1. Ti3Zr3GeSi2 (10-10) (P-62m), 18.2 Å thin film: HSE06 work function 3.53 eV
2. Li2Ta3N5 (C2/m), (001) surface, 9.6 Å film: PBEsol work function 3.21 eV
3. Ga2ZnY3 (10-10) (P-3m1), 12.9 Å thin film: MS-B86bl work function 3.13 eV
4. Ga2Pd8Ge (010) (Immm), 10.5 Å thin film: r2SCAN work function 4.81 eV
5. caesium hexachloroosmate(IV) (Fm-3m), (110) surface plane, 10.8 Å thin film: AM05 work function 4.91 eV
6. MnCu4Se4 (001) (I-42m), 16.7 Å thin film: BLYP work function 4.14 eV
7. Al3Ga7 (110) (C2/m), 11.5 Å thin film: r2SCAN work function 4.32 eV
8. InCu3 (100) (I4/mmm), 5.7 Å thin film: BEEF-vdW work function 4.57 eV